When NiPd2RuSi4 in Pm (+0.5% axial strain in the [010] direction) is calculated with PET-MAD-S 1.6 (machine-learned potential), the average volume per atom is 13.7 Å3/atom.